Computed values

At the r2SCAN level, the (210) surface of TlPaO3 [Pm-3m] shows a surface energy of 0.94 J/m2.
According to r2SCAN, the (01-12) surface of Pt3Na2Sb [R-3m] has a surface energy of 0.90 J/m2.
At the r2SCAN level, the (110) surface of MgI2 [P42/mnm] shows a surface energy of 0.09 J/m2.
At the r2SCAN level, the (210) surface of PdSbAs [P213] shows a surface energy of 0.94 J/m2.